First-principles data

Al_Ge in GeO8SiSn2 (space group No. 3) (1 of 4 replaced) was studied in PBEsol, where its lattice constant a equals 4.506 Å, its lattice constant b equals 5.465 Å, its lattice constant c equals 4.923 Å, its mean distance from the doped site to its 6 nearest neighbours equals 1.900 Å and its change in volume per atom equals -0.033 %.
Within PBEsol, AlGaInN3 (space group No. 156) is found to have a lattice constant a of 3.260 Å and a lattice constant c of 8.065 Å.
As_Ge in GeMoSi3W (space group No. 8) (25% As doping) was studied in PBEsol, where its lattice constant a equals 8.549 Å, its lattice constant b equals 3.227 Å, its lattice constant c equals 6.461 Å, its mean distance from the doped site to its 10 nearest neighbours equals 2.662 Å and its change in volume per atom equals 0.245 %.
Within PBE, Cl_S (next to 3 Be and 1 Zn) in BeS2Zn (space group No. 156) (biaxial ε∥ = -3% on (0001), doping level 1/18) is found to have a lattice constant a of 3.531 Å, a lattice constant c of 6.165 Å, a mean distance from the doped site to its 4 nearest neighbours of 2.405 Å and a change in volume per atom of 0.808 %.
Within LDA, AsGa2Sb (space group No. 115) is found to have a lattice constant a of 4.133 Å and a lattice constant c of 17.46 Å.
Within PBE, Cd5Se4Te (space group F222) is found to have a lattice constant a of 6.294 Å, a lattice constant b of 6.296 Å, a lattice constant c of 31.33 Å, a density of 5.380 g/cm³, a mean distance to the nearest neighbour of 2.709 Å and a mean distance from Te to its 4 nearest neighbours of 2.830 Å.
Within PBEsol, Ag_Ba in Ba2NbO6Zr (space group No. 123) (1 of 8 replaced) is found to have a lattice constant a of 4.125 Å, a lattice constant c of 8.246 Å, a mean distance from the doped site to its 12 nearest neighbours of 2.981 Å and a change in volume per atom of -0.906 %.
Bi_Te (site 3 of 3) in HfSeTe (space group No. 156) (16.7% Bi doping) was studied in PBE+D3(BJ), where its lattice constant a equals 3.762 Å, its lattice constant c equals 19.39 Å, its mean distance from the doped site to its 3 nearest neighbours equals 3.118 Å and its change in volume per atom equals -0.482 %.
Al2In3P4Sb (space group No. 1) was studied in PBEsol, where its lattice constant a equals 4.116 Å, its lattice constant b equals 5.806 Å and its lattice constant c equals 10.96 Å.
Within PBE+D3(BJ), As_Te (next to 3 Mo) in MoS3TeW (space group No. 156) (16.7% As doping) is found to have a lattice constant a of 3.220 Å, a lattice constant c of 24.86 Å, a mean distance from the doped site to its 3 nearest neighbours of 2.583 Å and a change in volume per atom of -1.240 %.
Within PBE+D3(BJ), Cl_S (next to 3 Mo) in MoS4V (space group No. 187) (1 of 16 replaced) is found to have a lattice constant a of 3.137 Å, a lattice constant c of 11.70 Å, a mean distance from the doped site to its 3 nearest neighbours of 2.453 Å and a change in volume per atom of -1.391 %.
Within PBEsol, Bi2CaMg2 (space group No. 164) is found to have a lattice constant a of 4.732 Å and a lattice constant c of 7.593 Å. Measurements on it find a = 4.73, c = 7.68 Å (Al2CaSi2 type, X-ray diffraction).